Calculated properties

transfer of one hydrogen atom from AlH(CH3)2* to the surface, leaving Al(CH3)2*, on Al/Ir-terminated IrAl(110) at an initial coverage of 3.9 Al* per nm², cell cross-section 1.02 nm^2 | rev-vdW-DF2 (remark: this method missed its lab check on clean surfaces' barriers; the clean surface was searched harder than the layer; no saddle was found on the path; the clean surface's value is doubtful) | gas-referenced peak energy of the proposed pathway relative to that on the bare surface 1.08 eV